Al GB diffusion in fcc Ir (along the Σ3(112)[1-10] STGB)
functional: r2SCAN
remark: this method missed its lab check; may depend on the cell's width
migration barrier of the Al interstitial or interstitialcy (along [11-1]): 3.03 eV